Task: estimate the r²SCAN+U result for Ba2BiCoO5 (Ama2).
Answer: volume per atom 16.4 Å^3/atom

Q: What does r2SCAN give for monoclinic Cr2Ge3O9 (C2/c)?
A: The formation energy from the elements is -1.99 eV/atom.

Q: What does RPBE against the same mixture relaxed again give for NbPt3Si (P4/nmm) (compare: mixture)?
A: The E_RPBE(compound) − E_RPBE(competing-phase mixture) is 21 meV/atom.

Task: estimate the r²SCAN+U result for Ru2VO5 (Cc).
Answer: volumetric mass density 6.53 g/cm³ and electronic DOS g(EF) 0.363 per eV per atom